Calculated properties

Calculations on Ag3In on top of Si(110) with DFT-r2SCAN yield a specific interfacial energy of 0.87 J m⁻². Calculations on Nb3Sn on top of AlN(0001) with DFT-r2SCAN yield a specific interfacial energy of 2.23 J m⁻². With DFT-r2SCAN, we obtain for Ta on top of Ge(100) a specific interfacial energy of 0.64 J m⁻². With DFT-r2SCAN, we obtain for K on BAs(001) a specific interfacial energy of -0.19 J m⁻². With DFT-r2SCAN, we obtain for BeAu on Si(001) a specific interfacial energy of 0.81 J m⁻². Calculations on CrB on top of AlN(0001) with DFT-r2SCAN yield a specific interfacial energy of 3.54 J m⁻². Calculations on Sc3CoC4 on top of ZnTe(110) with DFT-r2SCAN yield a specific interfacial energy of 0.13 J m⁻². With DFT-r2SCAN, we obtain for VPd3 on Si(001) a specific interfacial energy of -0.86 J m⁻².